At the LDA level, a CuInP2S6-type monolayer of AgBiP2Se6 (in a form with no polar shift, on the polar form's lattice) (remark: not checked against measurements) shows an energy relative to the polar form of 70.06 meV per 10-atom cell.